When OsRhCa$_{2}$O$_{6}$ (No. 14) is calculated with r2SCAN meta-GGA, the calculated density is 6.81 g/cm3, the E$_{compound}$ − E$_{competing}$ phases is 7 meV atom⁻¹ and the cohesive energy is 5.50 eV atom⁻¹. When Ba2Cu2MnO2Te2 (I4/mmm) is calculated with r2SCAN meta-GGA, the calculated density is 6.58 g/cm3 and the cohesive energy is 4.36 eV atom⁻¹. When Cs2PdF5 (P4/mmm) is calculated with r2SCAN meta-GGA, the calculated density is 4.41 g/cm3, the E$_{compound}$ − E$_{competing}$ phases is -8 meV atom⁻¹ and the cohesive energy is 3.61 eV atom⁻¹. When NbO$_{2}$F (No. 38) is calculated with r2SCAN+D4, the calculated density is 3.88 g/cm3. As measured, NbO2F (Pm-3m) has a density of 4 g/cm³. When SrGe (No. 63) is calculated with r2SCAN meta-GGA, the calculated density is 4.62 g/cm3, the cohesive energy is 3.54 eV atom⁻¹ and the DOS at the Fermi level is 0.368 per eV per atom. When Bi$_{2}$Ge$_{3}$Te$_{6}$ (No. 160) is calculated with r2SCAN+rVV10, the calculated density is 6.98 g/cm3, the E$_{compound}$ − E$_{competing}$ phases is 47 meV atom⁻¹ and the cohesive energy is 3.06 eV atom⁻¹. As measured, it has a density of 7.15 g/cm³ (directly measured density). When NaSO$_{2}$ (No. 13) is calculated with r2SCAN+rVV10, the calculated density is 2.53 g/cm3, the E$_{compound}$ − E$_{competing}$ phases is 186 meV atom⁻¹ and the cohesive energy is 4.05 eV atom⁻¹. In experiments on it, the density is 2.37 g/cm³. We ran r2SCAN meta-GGA on VO (No. 194) and found that its calculated density is 5.74 g/cm3 and its cohesive energy is 5.97 eV atom⁻¹. Experimentally, VO (Fm-3m) has a cohesive energy of 1195 kJ/mol (heats of formation). Experimentally, VO (rock-salt, Fm-3m) has a density of 5.758 g/cm³ (287 K). When GeAsSe (No. 52) is calculated with r2SCAN+rVV10, the calculated density is 4.88 g/cm3, the E$_{compound}$ − E$_{competing}$ phases is -23 meV atom⁻¹ and the cohesive energy is 3.48 eV atom⁻¹. As measured, GeAsSe (Pnna) has a density of 5.03 g/cm³ (X-ray density, X-ray diffraction). When FeAlO3 (Pna21) is calculated with r2SCAN meta-GGA, the calculated density is 4.42 g/cm3, the E$_{compound}$ − E$_{competing}$ phases is 27 meV atom⁻¹ and the cohesive energy is 5.83 eV atom⁻¹. When ZnLiAs (No. 129) is calculated with r2SCAN+rVV10, the calculated density is 4.75 g/cm3 and the cohesive energy is 2.66 eV atom⁻¹. Experiment gives ZnLiAs (zincblende, F-43m) a density of 4.58 g/cm³. When FeHgF$_{5}$ (No. 71) is calculated with r2SCAN meta-GGA, the calculated density is 5.52 g/cm3, the E$_{compound}$ − E$_{competing}$ phases is 35 meV atom⁻¹ and the cohesive energy is 3.51 eV atom⁻¹. When MnF2 (P21/c) is calculated with r2SCAN+U, the calculated density is 4.20 g/cm3 and the E$_{compound}$ − E$_{competing}$ phases is 11 meV atom⁻¹. In the lab, MnF2 (P42/mnm) shows a density of 3.98 g/cm³ (given as specific gravity). We ran r2SCAN meta-GGA on Mn$_{3}$Sr$_{2}$PN$_{3}$ (No. 44) and found that its calculated density is 4.66 g/cm3, its E$_{compound}$ − E$_{competing}$ phases is 186 meV atom⁻¹, its cohesive energy is 4.14 eV atom⁻¹ and its DOS at the Fermi level is 0.13 per eV per atom. When UO$_{2}$Cl$_{2}$ (No. 148) is calculated with r2SCAN+U, the calculated density is 4.14 g/cm3 and the E$_{compound}$ − E$_{competing}$ phases is 42 meV atom⁻¹. In experiments on UO2Cl2 (Pnma), the density is 5.43 g/cm³. We ran r2SCAN meta-GGA on Be$_{2}$ZnN$_{2}$ (No. 160) and found that its calculated density is 4.53 g/cm3, its E$_{compound}$ − E$_{competing}$ phases is 50 meV atom⁻¹ and its cohesive energy is 4.50 eV atom⁻¹. When KCl7 (P21/m) is calculated with r2SCAN meta-GGA, the calculated density is 1.97 g/cm3 and the cohesive energy is 1.87 eV atom⁻¹. We ran DFT (PBE) on Zr2SiOS2 (P4/nmm) and found that its calculated density is 5.18 g/cm3, its E$_{compound}$ − E$_{competing}$ phases is 26 meV atom⁻¹, its cohesive energy is 6.21 eV atom⁻¹ and its DOS at the Fermi level is 0.11 per eV per atom. When La$_{2}$CsCl$_{5}$ (No. 140) is calculated with r2SCAN meta-GGA, the calculated density is 4.00 g/cm3, the E$_{compound}$ − E$_{competing}$ phases is 53 meV atom⁻¹ and the cohesive energy is 4.28 eV atom⁻¹. We ran DFT (PBE) on Eu2Ge (Pnma) and found that its calculated density is 6.98 g/cm3, its E$_{compound}$ − E$_{competing}$ phases is -28 meV atom⁻¹, its cohesive energy is 3.15 eV atom⁻¹ and its DOS at the Fermi level is 0.40 per eV per atom. We ran r2SCAN meta-GGA on FeBe4Al (F-43m) (no spin) and found that its calculated density is 3.73 g/cm3, its cohesive energy is 4.07 eV atom⁻¹ and its DOS at the Fermi level is 0.61 per eV per atom. When La4Fe3RuO12 (P-1) is calculated with r2SCAN+U, the calculated density is 6.85 g/cm3 and the E$_{compound}$ − E$_{competing}$ phases is 16 meV atom⁻¹. We ran r2SCAN+rVV10 on A-type Y2O3 (P-3m1) and found that its calculated density is 5.59 g/cm3, its E$_{compound}$ − E$_{competing}$ phases is 41 meV atom⁻¹ and its cohesive energy is 7.33 eV atom⁻¹. In experiments on Y2O3 (Ia-3), the cohesive energy is 7.257 eV per atom (heats of formation). In experiments on Y2O3 (cubic, Ia-3), the density is 5.03 g/cm³ (theoretical density). We ran r2SCAN meta-GGA on FeB-type MnB (Pnma) and found that its calculated density is 6.56 g/cm3, its E$_{compound}$ − E$_{competing}$ phases is -81 meV atom⁻¹, its cohesive energy is 5.18 eV atom⁻¹ and its DOS at the Fermi level is 0.19 per eV per atom. When MnB (Pnma) is measured, the density is 6.2 g/cm³ (288 K). We ran r2SCAN meta-GGA on SrCO3 (R32) and found that its calculated density is 3.38 g/cm3 and its E$_{compound}$ − E$_{competing}$ phases is 58 meV atom⁻¹. Experimentally, SrCO3 (strontianite, Pnma) has a density of 3.7 g/cm³ (298 K). When CuRb$_{3}$Cl$_{5}$ (No. 2) is calculated with r2SCAN+rVV10, the calculated density is 3.35 g/cm3, the E$_{compound}$ − E$_{competing}$ phases is 69 meV atom⁻¹ and the cohesive energy is 3.22 eV atom⁻¹. When Y3MnAu5 (R-3) is calculated with r2SCAN meta-GGA, the calculated density is 11.42 g/cm3, the E$_{compound}$ − E$_{competing}$ phases is 16 meV atom⁻¹, the cohesive energy is 4.45 eV atom⁻¹ and the DOS at the Fermi level is 0.54 per eV per atom. We ran r2SCAN meta-GGA on Co$_{4}$MgY (No. 216) and found that its calculated density is 6.70 g/cm3, its cohesive energy is 4.19 eV atom⁻¹ and its DOS at the Fermi level is 1.076 per eV per atom. We ran r2SCAN meta-GGA on VNa$_{5}$O$_{4}$F$_{2}$ (No. 14) and found that its calculated density is 2.58 g/cm3, its E$_{compound}$ − E$_{competing}$ phases is 37 meV atom⁻¹ and its cohesive energy is 4.44 eV atom⁻¹. When MoCrCl$_{6}$ (No. 162) is calculated with r2SCAN+U+rVV10, the calculated density is 3.05 g/cm3 and the E$_{compound}$ − E$_{competing}$ phases is 52 meV atom⁻¹. We ran r2SCAN meta-GGA on Fe$_{2}$LaSi$_{2}$ (No. 139) and found that its calculated density is 5.94 g/cm3, its E$_{compound}$ − E$_{competing}$ phases is 26 meV atom⁻¹, its cohesive energy is 5.00 eV atom⁻¹ and its DOS at the Fermi level is 0.53 per eV per atom. When Pd$_{6}$Gd$_{3}$Si$_{4}$ (No. 65) is calculated with r2SCAN meta-GGA, the calculated density is 8.62 g/cm3, the E$_{compound}$ − E$_{competing}$ phases is 35 meV atom⁻¹, the cohesive energy is 5.18 eV atom⁻¹ and the DOS at the Fermi level is 0.55 per eV per atom.